DFT results

According to LDA on rescaled PBEsol geometries, the close-packed B-type step (triangular microfacet) on the (111) surface of cobalt disilicide (cubic fluorite, unreconstructed, terrace termination: full Si-Co-Si layer, step height: one layer, vicinal plane: (110), terrace width: 4.3 Å, edge: lowest in PBEsol energy at midpoint μ, least coordinated edge atom: Co (CN 6), edge composition: stoichiometric) (remark: such dipoles came out smaller than the few measured ones) has an electric dipole moment of one repeat length of step (positive for work function change ΔΦ < 0) of 0.066 D.
According to LDA on rescaled PBEsol geometries, the step along [1-210] (that of faces tilted towards (10-10)) on the (10-11) surface of Ru [P63/mmc] (unreconstructed, terrace ending in a close pair of planes, one layer high, from the vicinal (40-43) surface with terraces 18.2 Å wide, second lowest-energy edge termination in PBEsol, whose least coordinated atom is Ru with 6 neighbours) (remark: such dipoles came out smaller than the few measured ones) has an electric dipole moment of one repeat length of step (positive for work function change ΔΦ < 0) of 0.295 D.
At the r²SCAN+rVV10 on rescaled PBEsol geometries level, the [011] step on the (100) surface of rhodium [Fm-3m] (vicinal model: unreconstructed (3 -1 1), single-height steps, terrace width = 4.0 Å) (remark: such dipoles came out smaller than the few measured ones) shows an electric dipole moment of one repeat length of step (positive for work function change ΔΦ < 0) of 0.105 D.
According to LDA on rescaled PBEsol geometries, the close-packed B-type step (triangular microfacet) on the (111) surface of copper [Fm-3m] (vicinal model: unreconstructed (221), single-height steps, terrace width = 7.3 Å) (remark: such dipoles came out smaller than the few measured ones) has an electric dipole moment of one repeat length of step (positive for work function change ΔΦ < 0) of 0.140 D.
According to r²SCAN+rVV10 on rescaled PBEsol geometries, the close-packed ledge of type A, with a fourfold microfacet, on (111)-oriented surfaces of silver [Fm-3m] (vicinal model: unreconstructed (557), single-height steps, terrace width = 14.1 Å) (remark: such dipoles came out smaller than the few measured ones) has an electric dipole moment of one repeat length of step (positive for work function change ΔΦ < 0) of 0.100 D.
At the r²SCAN+rVV10 on rescaled PBEsol geometries level, the [1-10] step on the (110) surface of ruthenium aluminide [Pm-3m] (vicinal (3 3 -1), terrace width = 8.9 Å, step height = 1 layer, unreconstructed, minimum-energy edge termination (PBEsol, midpoint μ), CN_min = 7 (Al), Al excess vs bulk + terraces = 0.5 atoms/period) (remark: such dipoles came out smaller than the few measured ones) shows an electric dipole moment of one repeat length of step (positive for work function change ΔΦ < 0) of 0.081 D.
According to RPBE on rescaled PBEsol geometries, the open step along [11-2] on the (111) surface of NiSi2 (fluorite structure, unreconstructed, terrace ending in a whole Si-Ni-Si layer, one layer high, from the vicinal (132) surface with terraces 7.6 Å wide, second lowest-energy edge termination in PBEsol at midway chemical potentials, whose least coordinated atom is Si with 5 neighbours, with 1 more Si atom per period than the crystal and its terraces would have) (remark: such dipoles came out smaller than the few measured ones) has an electric dipole moment of one repeat length of step (positive for work function change ΔΦ < 0) of -0.253 D.
At the RPBE on rescaled PBEsol geometries level, the [001] step on the (110) surface of tantalum [Im-3m] (vicinal model: unreconstructed (310), single-height steps, terrace width = 4.6 Å) (remark: such dipoles came out smaller than the few measured ones) shows an electric dipole moment of one repeat length of step (positive for work function change ΔΦ < 0) of 0.441 D.
At the DFT-PBEsol level, the [1-10] step on the (110) surface of tungsten disilicide (C11b structure, unreconstructed, one layer high, from the vicinal (3 3 -2) surface with terraces 11.7 Å wide, lowest-energy edge termination in PBEsol at midway chemical potentials, whose least coordinated atom is Si with 5 neighbours, with 1 more Si atom per period than the crystal and its terraces would have) (remark: rough, as it depends on the slab's thickness; such dipoles came out smaller than the few measured ones) shows an electric dipole moment of one repeat length of step (positive for work function change ΔΦ < 0) of -0.029 D.
According to DFT-PBEsol, the step along [1-11] on the (110) surface of NiAl [Pm-3m] (unreconstructed, one layer high, from the vicinal (6 5 -1) surface with terraces 12.9 Å wide) (remark: such dipoles came out smaller than the few measured ones) has an electric dipole moment of one repeat length of step (positive for work function change ΔΦ < 0) of 0.195 D.
According to DFT-PBEsol, the [010] step on the (100) surface of aluminum [Fm-3m] (vicinal model: unreconstructed (401), single-height steps, terrace width = 8.0 Å) (remark: rough, as it depends on the slab's thickness; such dipoles came out smaller than the few measured ones) has an electric dipole moment of one repeat length of step (positive for work function change ΔΦ < 0) of 0.051 D.
At the RPBE on rescaled PBEsol geometries level, the [001] step on the (110) surface of tungsten [Im-3m] (vicinal model: unreconstructed (750), single-height steps, terrace width = 13.4 Å) (remark: such dipoles came out smaller than the few measured ones) shows an electric dipole moment of one repeat length of step (positive for work function change ΔΦ < 0) of 0.289 D.